Calculated properties

HSE06 ΔSCF on r²SCAN+rVV10 geometries gives an Al atom (bonded to 3 Cl, and to F of the surface) of intact adsorbed AlCl3 on amorphous Al2O3 surface at a coverage of 7.2 F atoms per nm² (coverage 0.90 per nm²) (remark: not checked against measurements; one small patch, and a learned potential made the glass; the surface is metastable, as it has a lower form; a bond of the surface opens) a ΔBE(Al 2p3/2) vs. gas-phase AlCl3 (reference Al bonded to 3 Cl) of -0.92 eV.